Simulation summary

polar Pca2_1 ZrO<sub>2</sub>(001) slab between the (110) faces of two tungsten electrodes shorted together, 8 cation planes thick, bcc W strained to fit the film, abrupt single-domain model, polarization counted from cubic fluorite, with 1/2 O removed and 1/2 N added for each outermost cation at its top interface, polarized toward the top interface, planes counted from the interface that the polarization points away from by r2SCAN+rVV10 (remark: not checked against measurements) → Fermi-level density of states of cation layer 7 0.0083 per eV per cation, Fermi-level density of states of cation layer 8 0.14 per eV per cation
a shorted capacitor of wurtzite Al0.67Sc0.33N (0001) between Pt(111) electrodes, 8 cation planes thick, ordered alloy with zigzag chains of the rarer cation, fcc Pt strained to fit the film, abrupt single-domain model, with Ta in place of the metal of the electrode's first plane at its top interface, polarized toward the top interface, planes counted from the interface that the polarization points away from by r2SCAN+rVV10 (remark: not checked against measurements; an electrode reconstructed) → Fermi-level density of states of cation layer 7 0.0081 per eV per cation, Fermi-level density of states of cation layer 8 0.026 per eV per cation